Simulation summary

LaSc2AcO6 (lanthanum scandium actinium oxide) (Pmc2_1, No. 26) by GGA-PBE => E_f -3.50 eV per atom
K4Na12Ba intermetallic (P-6m2, No. 187) by r2SCAN meta-GGA => E_f 0.03 eV per atom
RbCuAu2Te2 (rubidium copper gold telluride) (Cmme, No. 67) by r2SCAN+rVV10 => E_f -0.36 eV per atom
Ba3V2O5I2 (I4/mmm) by r2SCAN+rVV10 => E_f -2.64 eV per atom
EuIrZn2Sb (europium iridium zinc antimonide) (I4mm, No. 107) by r2SCAN meta-GGA => E_f -0.48 eV per atom
GeHCl2F (P2_1/c, No. 14) by r2SCAN+D4 => E_f -1.22 eV per atom
LaPd3Pt2 (Amm2) by r2SCAN meta-GGA => E_f -0.70 eV per atom
iron trifluoride (FeF3) (R-3, No. 148) by HSE06 hybrid DFT => E_f -2.59 eV per atom [expt.: FeF3 (R-3c): formation enthalpy = -1042 kJ/mol, or -2.7 eV/atom (298 K)]